{"compound": "BeSnCTe", "space_group": "I2₁2₁2₁, #24", "system": "at 1.5 GPa", "method": "r2SCAN", "lattice constant a [Å]": 5.130, "lattice constant b [Å]": 5.198, "lattice constant c [Å]": 11.44, "density [g/cm³]": 5.819, "mean distance to the nearest neighbour [Å]": 2.146, "shortest distance from Te to its first shell of neighbours [Å]": 2.641}
{"compound": "Ga₆AlAs₇", "space_group": "R3m, #160", "system": "+3% strain applied along the [11̄00] axis", "method": "PBEsol", "lattice constant a [Å]": 4.089, "lattice constant c [Å]": 68.28, "density [g/cm³]": 4.981, "mean distance to the nearest neighbour [Å]": 2.455, "shortest distance from Al to its first shell of neighbours [Å]": 2.461, "longest distance from Al to its first shell of neighbours [Å]": 2.484}
{"compound": "cubic CaTiO₃", "system": "at 8 GPa", "method": "PBEsol", "lattice constant a [Å]": 3.793, "density [g/cm³]": 4.137, "mean distance to the nearest neighbour [Å]": 2.054, "experiment": "CaTiO3 (Pnma) at ambient pressure: density = 4 g/cm³; CaTiO3 (cubic perovskite, Pm-3m) at ambient pressure: a = 3.897 Å (high-temperature phase, above about 1400 C)"}
{"compound": "Nb₃RuCN₂", "space_group": "I4mm, #107", "system": "at 2 GPa", "method": "r2SCAN", "lattice constant a [Å]": 4.374, "lattice constant c [Å]": 8.561, "density [g/cm³]": 8.511, "mean distance to the nearest neighbour [Å]": 2.147, "shortest distance from N to its first shell of neighbours [Å]": 2.122, "longest distance from N to its first shell of neighbours [Å]": 2.193}